When the reaction O-H* + GeH4 → O-GeH3* + H2 on a-Al2O3 with an OH site density of 7.2 sites/nm² (1.11 nm² of surface per supercell) is calculated with r²SCAN+rVV10 (remark: one patch of a glass that a learned potential made; other bonds change too; the slab has a lower form), the Ge-O distance of the bond formed in the reaction, in the product geometry is 1.79 Å.
When the reaction O-H* + GeCl4 → O-GeCl3* + HCl on dehydrated surface of amorphous SiO2 bearing strained, exposed Si centers and 1.4 free OH groups per square nanometer (1.45 nm² of surface per supercell) is calculated with r²SCAN+rVV10 (remark: one patch of a glass that a learned potential made; the slab has a lower form), the Ge-O distance of the bond formed in the reaction, in the product geometry is 1.74 Å.
We ran r²SCAN+rVV10 on the etch step (*Ge)2(*GeH)GeF + H2O(g) → (*Ge)(*GeH)GeF(OH) + *GeH (H2O breaking the Ge-Ge back bond) on Ge(100)-2×1 with the dangling bond of every dimer atom saturated by one H (simulation box with 1.28 nm² in-plane area) and found that its final-state length of the newly formed Ge–O bond is 1.79 Å and its final-state length of the newly formed Ge–H bond is 1.54 Å.
When the etch step (*Si)2Ge(OH)2 + H2O(g) → (*Si)Ge(OH)3 + *SiH (H2O breaking the Ge-Si back bond; once the site has reacted with 1 H2O) on dimerized Si0.5Ge0.5(100)-(2×1) with all dimer atoms singly capped by hydrogen (Ge center, neighbors before reaction O (1.79 Å), O (1.80 Å), Si (2.40 Å) and Si (2.41 Å), scission of the 2.41 Å bond, 1.22 nm² cell) is calculated with r²SCAN+rVV10 (remark: one random arrangement of the alloy), the final-state length of the newly formed Ge–O bond is 1.79 Å and the final-state length of the newly formed Si–H bond is 1.49 Å.
We ran r²SCAN+rVV10 on the etch step (*N)2GeF2 + H2O(g) → (*N)GeF2(OH) + *NH (H2O breaking the Ge-N back bond; once the site has reacted with 1 HF; Ge in place of the reacting Si atom; the site also has a dative bond to *NH2) on β-Si3N4(0001) with 6.0 NH2 and 6.0 NH per nm² (1.50 nm² cell) and found that its final-state length of the newly formed Ge–O bond is 1.79 Å and its final-state length of the newly formed N–H bond is 1.02 Å.
We ran r²SCAN+rVV10 on the etch step (*Si)2(*SiH)GeH + H2O2(g) → (*Si)2GeH(OH) + *SiH(OH) (H2O2 breaking the Ge-Si dimer bond; Ge in place of the reacting Si atom) on Si(100) 2×1 with both atoms of every dimer bearing one H (periodic surface cell, 1.18 nm² in area) and found that its product-state length of the new Ge-O bond is 1.83 Å and its product-state length of the new Si-O bond is 1.63 Å.